When an O atom (bonded to 2 In and 1 Zn; 3.26 Å from the defect) at an O vacancy holding one H (charge +1; as H on metal; the missing O was bonded to 1 In and 3 Zn; nearest metals Zn at 1.9 Å, Zn at 1.9 Å, Zn at 2.3 Å, In at 2.4 Å and Ga at 3.6 Å) in amorphous InGaZnO4 (cooled at 270 K/ps) is calculated with LAK on r²SCAN geometries (remark: such values missed their lab check; a learned potential made the glass), the C_Q (e²qQ/h) of ¹⁷O is 4.91 MHz.

When an O atom (bonded to 2 In and 2 Ga; 3.95 Å from the defect) at interstitial H (charge -1; as a hydroxyl; nearest metals Ga at 2.4 Å, Ga at 2.7 Å, In at 2.7 Å, Ga at 2.9 Å and Ga at 3.6 Å) in non-crystalline In-Ga oxide of metal composition In:Ga = 1:5 is calculated with HSE06 on r²SCAN geometries (remark: such values missed their lab check; a learned potential made the glass; metals trap two of the electrons, and in HSE06 such forms are almost never as stable as charge +1; includes a lasting rearrangement of the glass; the sign means little, as η is near 1), the C_Q (e²qQ/h) of ¹⁷O is -4.29 MHz.

We ran r2SCAN meta-GGA on an O atom (bonded to 2 In, 1 Ga and 1 Zn; 3.58 Å from the defect) at an O vacancy holding one H (charge +1; as H on metal; the missing O was bonded to 2 In, 1 Ga and 1 Zn; nearest metals In at 2.1 Å, Zn at 2.2 Å, In at 2.2 Å, Ga at 2.4 Å and In at 3.6 Å) in a-InGaZnO (In:Ga:Zn = 10:1:1) (remark: such values missed their lab check; a learned potential made the glass) and found that its C_Q (e²qQ/h) of ¹⁷O is 2.97 MHz and its electric field gradient asymmetry parameter is 0.30.